Simulation summary

PBEsol predicts that the point defect Br(Te) (next to 3 Bi) in a sheet of BiSbSeTe2 (doped with 7.14% bromine) (remark: doubtful) has a total spin magnetic moment of the cell of 0.258 μB and a max. atomic spin moment ms of 0.011 μB.
r2SCAN predicts that AlB2N3 in P63/mcm has a calculated lowest direct bandgap of 3.631 eV.
r2SCAN gives a (100) film of Mn2Hg5 (about 10 Å thick, with Au for the outermost Hg) a near-Fermi-level density of states (DOS, window half-width ≈ 0.2 eV) of 0.462 states/eV per atom, a DOS spin polarization near EF of -11.58 % and a max. atomic spin moment ms of 4.130 μB.
r²SCAN+rVV10 predicts that the (010) face of NiCoTi2Si2 in No. 26 (6.9 Å thick layer) has a vacuum work function of 3.93 eV.
HSE06 gives Lu2O2Se in P-3m1 a calculated lowest direct bandgap of 3.151 eV.
MS1 predicts that the neutral point defect V(O) (3-fold site) in IrLi2Na2O4 in No. 12 (27 atoms per supercell, pure elements as reference) (remark: doubtful: it includes the strain energy of another functional's geometry) has a formation energy of 3.79 eV.
HSE06 gives the point defect Si(In) (site 1 of 5) in GaIn5P5As in No. 8 (substitution level 1/15) a calculated maximum gap around the Fermi energy of 1.243 eV and a calculated energy gap between occupied and unoccupied states of 0.000 eV.
HISS gives the (100) face of Au3SrSi2 in No. 12 (21.9 Å thick layer) (remark: doubtful: it includes the strain energy of another functional's geometry) a surface energy γ of 0.85 J/m^2.
r²SCAN+SOC gives the (110) surface of IrPt8 in I4/mmm (17.6 Å film) (remark: doubtful: it includes the strain energy of another functional's geometry) a surface energy γ of 1.98 J/m^2.
PET-OMat-S (machine-learned potential) gives HgSb2SeSCl2 in No. 8 (remark: doubtful: it relaxed to a cell whose proportions differ from the given one's by over 8%) a ΔHf of -0.53 eV per atom.
r²SCAN+D3(BJ) predicts that NiPSe3 in No. 148 (remark: not the ground state) has a volume of 21.2 Å3/atom.
GAM gives the point defect F(O) (next to 2 Pt) in PtCa2O4 in No. 55 (substitution level 1/16) a total spin magnetic moment of the cell of 0.998 μB and a max. atomic spin moment ms of 0.569 μB.
r2SCAN predicts that Al2La2SrGe4 in No. 8 has a volume of 23.5 Å3/atom.
r2SCAN gives a neutral O interstitial in TiNbV in P4/nmm (24-atom cell, from the pure elements) a formation energy of -3.35 eV.
LAK gives Zr5HfPb2O14 in No. 6 (remark: doubtful: it includes the strain energy of another functional's geometry) a ΔE_mix vs. P21/m PbZr3O7 and P21/m PbHf3O7 of 0.772 meV atom⁻¹.
LDA gives the (110) surface of VPd2Au2 in I4/mmm (7.8 Å film) a near-Fermi-level density of states (DOS, window half-width ≈ 0.2 eV) of 0.745 states/eV per atom.